Calculated properties

crystal & space group & system & method & remark & result \\
\hline
bare Mo(110) & - & band of the antisymmetric stretch of H bonded to Mo and Si (mixed with the symmetric stretch of H bonded to Mo and Si; 2 modes per cell) at the reacting site before the step SiH3* → SiH2* + H* (earlier: SiH4 dissociates at its bond to H), 1.1 nm² cell & DFT (PBEsol) & such values missed their lab check in r2SCAN+rVV10 & intensity-weighted average harmonic wavenumber 904 1/cm \\
hydroxylated α-Al₂O₃(0001) (15.3 bridging OH/nm²) & - & O atom (in C5O5W; bonded to C; 5.6 Å above the adsorbate-free surface's top heavy atom) of the adsorbed product of the step W(CO)6 → W(CO)5* + CO, adsorbed at an areal density of 0.73/nm² & r²SCAN+rVV10 & the product may have lower forms & r(O-C) 1.15 angstrom \\
the reaction CH3NH2* → CH3* + NH2* on Al/Ru-terminated RuAl(110) & - & - & optB88-vdW//rev-vdW-DF2 & the same calculation in rev-vdW-DF2 missed its lab check & activation energy (E_a) relative to the adsorbed reactant state 2.11 eV; E_TS − E(gas-phase reactant) 0.87 eV \\
titanium carbide (TiC) & Fm3̄m & vacancy-assisted antimony migration, on the Ti sublattice, in a pair with one Ti vacancy & r2SCAN meta-GGA & - & Bader charge of Sb in the lowest-energy configuration 0.84 e; Sb magnetic moment in the lowest-energy configuration 0 Bohr magnetons; relaxation volume in the lowest-energy state 5.1 Å³; shortest Sb–C interatomic distance in the most stable configuration 2.26 angstrom \\
Si-site Mn at the (111) twin boundary in NiSi (MnP structure type) & - & solute swapped for a Si atom 1.6 Å from the plane of the boundary, one per 1.14 nm² of boundary area & r2SCAN meta-GGA & not checked against measurements & segregation energy relative to a substitutional site in bulk NiSi (negative = favorable segregation) 0.29 eV \\
amorphous indium gallium zinc oxide with an atomic ratio of In:Ga:Zn = 4:1:1 & - & In atom (bonded to 6 O; 2.85 Å from the defect) at interstitial H (charge -1; as a hydroxyl; nearest metals Ga at 2.4 Å, In at 2.7 Å, In at 2.7 Å, In at 2.9 Å and In at 3.1 Å) & LAK on r²SCAN geometries & such values missed their lab check, which had only other elements; a learned potential made the glass; metals trap two of the electrons, and in HSE06 such forms are almost never as stable as charge +1; includes a lasting rearrangement of the glass & C_Q(¹¹⁵In) -282 MHz \\
amorphous SiO₂ surface carrying 4.1 × 10¹⁴ OH/cm² & - & gain peak (mostly the O-H stretch of hydrogen-bonded OH bonded to Si; the lower in wavenumber of 2 such) in the infrared difference spectrum (after less before, reacting groups only, field normal to the surface, 20 cm-1 line width) of the step O-H* + SiMe3(NC4H8) → O-SiMe2(NC4H8)* + CH4, in-plane cell area of 1.5 nm² & r²SCAN+rVV10 & not checked against measurements; one small patch, and a learned potential made the glass; the product may have lower forms & increase in I_IR per cell, reported as one line of the same peak amplitude 220 km/mol \\
short-circuited Zr(0001)/Hf₀.₅Zr₀.₅O₂(001)/Zr(0001) capacitor with a polar Pca2_1 film & - & 8-cation-layer ordered-alloy film, hcp Zr coherently strained to it, single domain, atomically abrupt interfaces, cubic fluorite as the polarization reference & LDA on r²SCAN+rVV10 geometries & not checked against measurements; the electrode is strained by up to 6.6%; an electrode reconstructed & out-of-plane E-field in the film (negative if depolarizing) 3.4 MV/cm \\